{"formula": "extra H atom at an interstitial site near the amorphous Al2O3/amorphous SiO2 interface", "case": "on the a-SiO2 side, 0.7 Å from interface 1, bonds: 1 O at charge +1, 2 Al at charge -1", "xc": "TASK", "remark": "one site in one model; shallow levels aren't counted; its depth differs with its charge", "stable charge with the Fermi level at the VBM of amorphous Al2O3 [e]": 1, "stable charge with the Fermi level at the CBM of amorphous Al2O3 [e]": -1}